compound	case	method	remark	ΔEa,app (covered − clean), with gas-phase reference states [eV]
HCOOH(ad) → CHOH(ad) + O(ad) on Cp/Ru(101̄5) (Cp precoverage 1.8 × 10¹⁴ cm⁻²)	1.69 nm² cell	rev-vdW-DF2	this method missed its lab check on clean surfaces' barriers; the clean surface was searched harder than the layer; the clean surface's cell may differ in width	0.12
the reaction SiCl4* → SiCl3* + Cl* on Si-terminated tetragonal WSi2(112) precovered with 4.8 Cl per nm²	1.24 nm² cell	optB88-vdW//rev-vdW-DF2	the same calculation in rev-vdW-DF2 missed its lab check on clean surfaces' barriers; the barrier may be too high, as the path starts above the reactants' lowest state; the surface itself rearranges; the layer rearranges into a higher form than its reference, and a lower one may exist; the clean surface's value is doubtful	1.33
the reaction Si3H8* → SiH3SiHSiH3* + H* on Si-terminated NiSi2(111) precovered with 15.6 Ni per nm²	1.15 nm² cell	r2SCAN+rVV10//rev-vdW-DF2	the same calculation in rev-vdW-DF2 missed its lab check on clean surfaces' barriers; the barrier may be far too high, as the path may not begin at the reactant's lowest pose; it binds differently on the clean surface	-3.33
reaction Co(Me-amd)2* + H* → Co(Me-amd)* + HMe-amd* on Co/Si-terminated CoSi(100) precovered with 10.2 H per nm²	1.56 nm² cell, HMe-amd: N,N'-dimethylacetamidine, Me-amd: N,N'-dimethylacetamidinate	rev-vdW-DF2	this method missed its lab check on clean surfaces' barriers; the clean surface was searched harder than the layer; DFT didn't follow the whole path; the clean surface's cell may differ in width; it binds differently on the clean surface	1.83
reaction Ru(C6H6)(chd)* → Ru(chd)* + C6H6* on Al-terminated RuAl(100) precovered with 1.2 chd per nm²	1.61 nm² cell, chd: 1,3-cyclohexadiene	optB88-vdW//rev-vdW-DF2	the same calculation in rev-vdW-DF2 missed its lab check on clean surfaces' barriers; DFT didn't follow the whole path; the clean surface's value is doubtful; it binds differently on the clean surface	-0.46
the reaction Ni(CH2CHCH2)(Cp)* → Ni(cyclo[CCHCHCHCH])(CH2CHCH2)* + H* on Ni-terminated δ-Ni2Si(100) (axes b < a < c) precovered with 2.9 N(CH3)2 per nm²	1.05 nm² cell	r2SCAN+rVV10//rev-vdW-DF2	the same calculation in rev-vdW-DF2 missed its lab check on clean surfaces' barriers; the layer rearranges into a higher form than its reference, and a lower one may exist; it binds differently on the clean surface	1.45
bond scission CH₃OH* → CH₂OH* + H* on Mo(110) bearing 1.1 coadsorbed toluene per nm²	1.75 nm² cell	optB88-vdW//rev-vdW-DF2	the same calculation in rev-vdW-DF2 missed its lab check on clean surfaces' barriers; the clean surface's cell may differ in width	0.08
the reaction Al(CH3CH(CH2)CH3)3* → Al(CH3CH(CH2)CH3)2* + CH3CH(CH2)CH3* on Al/Ni-terminated NiAl(110) precovered with 1.2 iPr-amd per nm²	1.64 nm² cell, iPr-amd: N,N'-diisopropylacetamidinate	optB88-vdW//rev-vdW-DF2	the same calculation in rev-vdW-DF2 missed its lab check on clean surfaces' barriers; getting through the layer probably has a higher barrier; it binds differently on the clean surface	0.63
HCOOH* + Cl* → HCOO* + HCl* on Ir(111) predosed to 7.8 Cl per nm²	1.03 nm² cell	RPBE//rev-vdW-DF2	the search may have missed a lower arrangement of the layer; it binds differently on the clean surface	2.47
dissociation of adsorbed Si₂H₆ into adsorbed SiH₃SiH₂ and H on CO-precovered Ni/Si-terminated NiSi(111) (8.6 CO/nm²)	1.16 nm² cell	r2SCAN+rVV10//rev-vdW-DF2	the same calculation in rev-vdW-DF2 missed its lab check on clean surfaces' barriers; the surface itself rearranges; the layer rearranges into a higher form than its reference, and a lower one may exist; it binds differently on the clean surface; the clean surface's value is doubtful	1.60
reaction Ti(N(CH3)2)2Cl2* → Ti(N(CH3)2)2Cl* + Cl* on Si-terminated C54-TiSi2(111) precovered with 7.3 CH3 per nm²	1.36 nm² cell	rev-vdW-DF2	this method missed its lab check on clean surfaces' barriers; the layer has a lower arrangement that the search missed; the surface itself rearranges; counts from the reactant's rearranged layer; the top may be too high, as its layer is in a higher form than the reactant's; may include a further rebuilding of the surface; it binds differently on the clean surface	2.02
reaction Co(acac)3* → Co(CH3C(O)CHC(CH2)O)(acac)2* + H* on Si-terminated CoSi2(111) precovered with 4.0 I per nm²	1.49 nm² cell, acac: acetylacetonate	rev-vdW-DF2	this method missed its lab check on clean surfaces' barriers; it binds differently on the clean surface	0.59
HCl* dissociation to Cl* + H* on Cl-precovered (9.1 nm⁻²) Si-terminated NbSi₂(101̄2)	1.53 nm² cell	RPBE//rev-vdW-DF2	the layer has a lower arrangement that the search missed; the surface itself rearranges; counts from the reactant's rearranged layer; the search may have missed a lower arrangement of the layer; may include a further rebuilding of the surface; the clean surface was searched harder than the layer; the clean surface's value is doubtful	1.33